Relaxed structures from a DFT study of a free-standing (110) film of 4 cation layers cut from rutile (P42/mnm) SnO2; 2×1 cell, with 2 HF taken up on each face per 43 Å² cell

They can include metastable forms, forms that only their symmetry keeps from distorting, and reference structures, such as a clean host or a free molecule. Many lattices were held, and may come from another functional. Learned potentials proposed many of the starting structures, and made any amorphous part.

A film (4 F, 4 H, 32 O and 16 Sn atoms), relaxed in r2SCAN+rVV10:
56
Lattice="6.4011 0 0 0 6.7145 0 0 0 27.9" pbc="T T F"
F 3.184 6.129 7.013
F 6.384 6.129 7.013
H 3.184 4.356 7.135
H 6.385 4.356 7.135
O 3.184 3.48 7.594
O 6.385 3.48 7.594
O 1.584 1.279 8.739
O 4.784 1.279 8.739
Sn 1.584 3.329 8.949
Sn 4.784 3.329 8.949
Sn 3.184 6.667 8.897
Sn 6.384 6.667 8.897
O 1.584 5.366 9.136
O 4.784 5.366 9.136
O 3.184 3.199 10.231
O 6.385 3.199 10.231
O 3.184 0.098 10.956
O 6.384 0.098 10.956
O 1.584 4.657 12.208
O 4.784 4.657 12.208
Sn 1.584 0.001 12.252
Sn 4.784 0.001 12.252
Sn 3.184 3.351 12.291
Sn 6.385 3.351 12.291
O 1.584 2.055 12.35
O 4.784 2.055 12.35
O 3.184 6.658 13.56
O 6.384 6.658 13.56
O 3.184 3.433 14.34
O 6.384 3.433 14.34
O 1.584 1.322 15.55
O 4.784 1.322 15.55
Sn 3.184 0.027 15.609
Sn 6.385 0.027 15.609
Sn 1.584 3.376 15.648
Sn 4.784 3.376 15.648
O 1.584 5.435 15.692
O 4.784 5.435 15.692
O 3.184 3.278 16.944
O 6.384 3.278 16.944
O 3.184 0.177 17.67
O 6.385 0.177 17.67
O 1.584 4.723 18.764
O 4.784 4.723 18.764
Sn 1.584 0.046 18.951
Sn 4.784 0.046 18.951
Sn 3.184 3.422 19.003
Sn 6.385 3.422 19.003
O 1.584 2.096 19.161
O 4.784 2.096 19.161
O 3.184 6.609 20.306
O 6.385 6.609 20.306
H 3.184 5.732 20.764
H 6.385 5.732 20.764
F 3.184 3.96 20.887
F 6.385 3.96 20.887

A film (4 F, 4 H, 32 O and 16 Sn atoms), relaxed in r2SCAN+rVV10:
56
Lattice="6.4011 0 0 0 6.7145 0 0 0 27.9" pbc="T T F"
F -0.001 0.38 6.987
F 3.2 6.291 6.992
H -0.001 2.419 7.092
H 3.2 4.298 7.102
O -0.001 3.252 7.608
O 3.2 3.458 7.609
Sn -0.001 0.032 8.9
O 1.655 1.313 8.948
O 4.745 1.313 8.949
Sn 3.2 6.666 8.901
Sn 1.6 3.349 8.978
Sn 4.8 3.349 8.978
O 1.545 5.385 8.967
O 4.855 5.386 8.967
O 0 3.31 10.258
O 3.2 3.367 10.259
O 0 0.043 10.968
O 3.2 6.685 10.968
O 1.608 2.05 12.317
O 4.793 2.05 12.317
Sn 0 3.346 12.318
Sn 3.2 3.363 12.318
O 1.592 4.654 12.28
O 4.808 4.654 12.28
Sn 1.6 6.709 12.267
Sn 4.801 6.709 12.267
O 0 6.686 13.577
O 3.2 6.68 13.577
O 0 3.395 14.366
O 3.2 3.403 14.366
Sn 0 0.016 15.627
Sn 3.2 0.015 15.626
O 1.601 1.309 15.583
O 4.8 1.309 15.583
Sn 1.6 3.362 15.674
Sn 4.801 3.362 15.674
O 1.599 5.42 15.701
O 4.801 5.42 15.701
O 0 3.27 16.969
O 3.2 3.271 16.969
O 0 0.158 17.689
O 3.2 0.157 17.689
O 1.6 4.71 18.789
O 4.801 4.71 18.789
Sn 1.6 0.033 18.972
Sn 4.801 0.033 18.972
Sn 0 3.411 19.028
Sn 3.2 3.411 19.028
O 1.6 2.083 19.181
O 4.8 2.083 19.181
O 0 6.597 20.327
O 3.2 6.597 20.327
H 0 5.723 20.789
H 3.2 5.723 20.789
F 3.2 3.945 20.913
F 6.4 3.946 20.913

A film (4 F, 4 H, 32 O and 16 Sn atoms), relaxed in r2SCAN+rVV10:
56
Lattice="6.4011 0 0 0 6.7145 0 0 0 28" pbc="T T F"
F 0.004 0.394 7.021
F 3.205 6.312 7.021
H 0.004 2.415 7.124
H 3.205 4.293 7.124
O 0.004 3.251 7.636
O 3.205 3.456 7.636
Sn 0.005 0.036 8.933
Sn 3.205 6.671 8.932
O 1.66 1.317 8.988
O 4.75 1.317 8.988
Sn 1.605 3.354 9.006
Sn 4.805 3.354 9.006
O 1.55 5.39 8.988
O 4.86 5.39 8.988
O 0.005 3.324 10.286
O 3.205 3.381 10.286
O 0.005 0.032 10.999
O 3.205 6.674 10.999
O 1.614 2.05 12.327
O 4.797 2.05 12.327
Sn 0.005 3.343 12.346
Sn 3.205 3.362 12.346
O 1.596 4.655 12.326
O 4.814 4.655 12.326
Sn 1.605 6.709 12.296
Sn 4.805 6.709 12.296
O 0.004 0.003 13.606
O 3.205 6.701 13.607
O 0.005 3.346 14.393
O 3.205 3.362 14.393
Sn 0.005 0.006 15.654
O 1.614 1.299 15.673
O 4.797 1.299 15.673
Sn 1.605 3.354 15.704
Sn 4.805 3.354 15.704
O 1.596 5.408 15.675
O 4.814 5.408 15.675
Sn 3.205 6.701 15.654
O 0.004 3.318 17.001
O 3.205 3.39 17.002
O 0.005 0.028 17.714
O 3.205 6.686 17.714
Sn 1.605 0 18.994
Sn 4.806 0 18.994
O 1.66 2.036 19.013
O 4.751 2.036 19.013
O 1.55 4.678 19.011
O 4.86 4.678 19.011
Sn 0.005 3.318 19.067
Sn 3.205 3.397 19.068
O 0.005 0.102 20.364
O 3.205 6.612 20.364
H 0.005 0.938 20.877
H 3.205 5.776 20.876
F 0.005 2.961 20.979
F 3.205 3.756 20.979
